Simulation summary

* AlH2I* on Al-terminated D0₂₃ (tI16) ZrAl3(110): rev-vdW-DF2 shortest bond from adsorbate Al to surface Al 2.64 angstrom, shortest Al–Zr bond length between adsorbate and surface 2.82 angstrom, shortest H–Al bond length between adsorbate and surface 1.77 angstrom, intra-adsorbate Al–H bond length 1.78 angstrom, intra-adsorbate Al–I bond length 2.56 angstrom
* Al(CH3)3 surface species on a Ni2Al3(10-11) slab with aluminum termination: rev-vdW-DF2 (remark: some starts fell apart, so it may be short-lived) shortest bond from adsorbate Al to surface Al 2.81 angstrom, shortest C–Al bond length between adsorbate and surface 2.14 angstrom, length of the longest Al-C bond within the adsorbed species 2.26 angstrom